Simulation summary

Na3Li3TePo2 (Imm2), +2.25% uniaxial strain along [001], other dimensions held by GGA-PBEsol (remark: without LO-TO splitting) -> highest phonon wavenumber at q = 0 (without LO–TO splitting) 249 cm^-1
LaAuAs (#194) by r²SCAN -> near-Fermi-level density of states (DOS, window half-width ≈ 0.2 eV) 0.783 states/eV per atom
Ba4SiGe (R-3m) by HSE -> theoretical electronic band gap 0.4 eV
AlTe (aluminum monotelluride) (#166), (0001) plane strained biaxially by -1.5% by r2SCAN+D3(BJ) -> theoretical direct band gap 2.463 eV